DFT results

When Sc4AlN5 (space group No. 166) is calculated with PET-OMat-S (machine-learned potential), the lowest zone-center optical phonon frequency (negative if imaginary) is 118.9 cm^-1.
We ran DFT-PBEsol on In3GaSb2P2 (space group No. 35) (under 3 GPa pressure) and found that its longest center-to-vertex distance in the Ga coordination polyhedron is 2.591 angstrom and its relative change in volume ΔV/V0 is -4.754 %.
We ran DFT (LDA) on FeCo2NiB2 (space group Cm) (+2% biaxial strain in the (010) plane) and found that its magnetic moment is 0.59 μ_B/atom.
We ran DFT-PBE on Sn3SiGe4 (space group No. 215) ((001)-plane biaxial strain: -0.8%) and found that its N(E) within ~0.2 eV of EF is 0.033 states/eV per atom, its strain energy Es is 1.109 meV/atom and its average of the two in-plane principal stresses (tension taken as positive) is -0.742 GPa.
We ran AM05 on KCaZrTaO6 (space group No. 216) (remark: doubtful) and found that its harmonic mean of the directional hole effective masses is 1.376 m_e.
When Ta2W2S5Te3 (space group No. 8) is calculated with r2SCAN+D3(BJ)-ATM (remark: doubtful: it includes the strain energy of another functional's geometry), the formation energy is -0.74 eV per atom.
We ran WC on PtPdNi2 (space group No. 12) (under uniaxial strain of +2% in the [100] direction) and found that its N(E) within ~0.2 eV of EF is 1.511 states/eV per atom, its average Fermi velocity is 2.614 10⁵ m/s, its DOS spin polarization near EF is -70.89 % and its largest on-site spin moment is 0.832 μ_B.
We ran HSE06+D3(BJ) on Al3PAs2 (space group No. 156) (sheared by +3% between the [11-20] and [0001] axes) and found that its calculated bandgap is 1.95 eV.